Compound; Symmetry; System; Theory; Remark; Result
gaseous VH(NHMe)3⁻; -; triplet, anion of: hydridotris(methylamido)vanadium; ωB97X-D3(BJ); -; maximum N-V-N angle 123 deg
alpha-quartz silica; P3_221, No. 154; pair made of Si-site Sn and O-site S, lowest formation energy configuration for each q; DD-r²SCAN; not checked against measurements; "relaxation volume ΔV_rel of the 0 charge state 39.7 Å³; strain derivative of the formation energy in charge state 0 under tensile biaxial strain in the (001) plane -165 meV/%; strain derivative of the defect formation energy for uniaxial stress along [100] (tensile strain positive), charge state 0, minimum over defect orientations -113 meV/%; strain derivative of the defect formation energy for uniaxial stress along [100] (tensile strain positive), charge state 0, maximum over defect orientations -16 meV/%"
Si dangling bond (backed by two C and one N) with As substituted for the Si, near the interface of nitrided SiO2 on 4H-SiC(11-20); -; distance 0.7 Å from interface 2 into 4H-SiC; HISS; "one site in one model; one charge is only metastable; the same calculation in HSE06 missed its lab check"; "(0/-1) charge transition level above the VBM of 4H-SiC 4.46 eV; (0/-2) charge transition level above the VBM of 4H-SiC 4.34 eV; (-1/-2) charge transition level above the VBM of 4H-SiC 4.23 eV"
V_Ge near the SiO2/Si0.5Ge0.5(001) interface with Si0.5Ge0.5 coherently strained to Si; -; 4.9 angstroms inside the Si0.5Ge0.5 from interface 2, at a site with 2 Ge and 2 Si bonds; HISS; "one site in one model; one charge is only metastable; a nearby site is lower; a lower state of another sort isn't counted; the defect moves or rebonds away from this site; the same calculation in HSE06 missed its lab check"; thermodynamic charge-state transition energy (-2/-3) from the valence band top of Si0.5Ge0.5 1.72 eV
non-crystalline Ga-Zn oxide of metal composition Ga:Zn = 2:1; -; "O atom (bonded to 1 Ga and 2 Zn; 2.30 Å from the defect) at an O vacancy (charge +2; the missing O was bonded to 2 Ga and 2 Zn; nearest metals Ga at 2.2 Å, Zn at 2.4 Å, Ga at 2.4 Å, Zn at 2.7 Å and Zn at 2.8 Å)"; DFT (r2SCAN); "such values missed their lab check; a learned potential made the glass"; "¹⁷O NMR quadrupolar coupling parameter C_Q 5.44 MHz; asymmetry parameter η of the electric field gradient tensor 0.07"
the gas-phase abstraction Cu(dmap)2 + OH → Cu(CH3N(CH3)CHCH(CH3)O)(dmap) + H2O; -; dmap: 1-dimethylamino-2-propoxide; PBE0-D3(BJ)//ωB97X-D3(BJ); "the same calculation in ωB97M-V missed its lab check on activation energies; spin-contaminated"; activation enthalpy at 298 K relative to the separated reactants on the singlet surface -26.2 kJ mol⁻¹
reaction Ir(MeCp)(chd)* → Ir(chd)* + (MeCp)* on Ir(111) precovered with 5.6 CO per nm²; -; 1.61 nm² cell, chd: 1,3-cyclohexadiene; optB88-vdW//rev-vdW-DF2; "the same calculation in rev-vdW-DF2 missed its lab check on clean surfaces' barriers; the clean surface's value is doubtful; DFT didn't follow the whole path; it binds differently on the clean surface; the clean surface's cell may differ in width"; change in transition-state energy from the clean surface, with both energies relative to the gas 0.42 eV
non-crystalline In-Zn oxide of metal composition In:Zn = 5:1; -; "In atom (with a share of the trapped electrons; neighbours O at 2.14, 2.16, 2.17 and 2.18 Å; nearest metal In at 3.05 Å; 5.47 Å from the defect) at interstitial H (charge -1; as a hydroxyl; nearest metals In at 2.6 Å, In at 2.7 Å, In at 2.7 Å, In at 3.0 Å and In at 3.1 Å)"; LAK ΔSCF on r²SCAN geometries; "not checked against measurements; a learned potential made the glass; it may ionize in a larger cell; metals trap two of the electrons, and in HSE06 such forms are almost never as stable as charge +1; includes a lasting rearrangement of the glass; without the cell's charged background, about 0.2 eV higher per unit of positive charge"; In 3d core-level binding energy shift relative to the In average in the defect-free film -0.55 eV
the reaction RuCl4* → RuCl3* + Cl* on Ru(0001) precovered with 5.9 CH3 per nm²; -; 1.02 nm² cell; rev-vdW-DF2; "the saddle has no imaginary mode on a rigid slab; the layer rearranges into a higher form than its reference, and a lower one may exist"; "Ru-Cl bond length in the transition state (breaking bond) 3.15 Å; net Bader charge of the adsorbate at the transition state -1.04 e; ΔZPE‡ (forward) -0.01 eV"
rutile tin dioxide; -; pair made of Sn-site Zn and Sn-site Ga, charge -2, spin 1/2, about Cs symmetry, nucleus: Zn with 6 O at 2.04 to 2.29 Å, part of the defect, 2.29 Å from the atom with the most spin; hybrid DFT (HSE06); the isotropic part lacks core polarization; "isotropic part of the zinc-67 hyperfine coupling -5.21 MHz; Zn-67 anisotropic HFCC A_dip (A∥ = A_iso + 2A_dip) -0.22 MHz"
Sc-doped tetragonal (P42/nmc) ZrO2 with Sc on 12.5% of cation sites and compensating vacancies on 3.12% of O sites; -; in-plane cell vectors of the polar phase's (111) plane scaled by -2% biaxial strain, own orientation of lowest energy, one special quasi-random Zr28Sc4O62 cell; r²SCAN+rVV10; -; "effective coordination number of Sc 6.0; mean bond length around Sc 2.128 Å; effective coordination number of Zr 6.8; mean bond length around Zr 2.152 Å; effective coordination number of O 3.5; mean bond length around O 2.150 Å"
N2H4* → NH2NH* + H* on Mo(321) precovered with 2.7 CH2CHCH2/nm²; -; 1.11 nm² surface supercell; harmonic transition-state theory on RPBE//rev-vdW-DF2; the layer rearranges into a higher form than its reference, and a lower one may exist; "lg(k_fwd/s⁻¹) at 200 °C 9.1; lg(k_fwd/s⁻¹) at 300 °C 9.7; lg(k_fwd/s⁻¹) at 400 °C 10.2"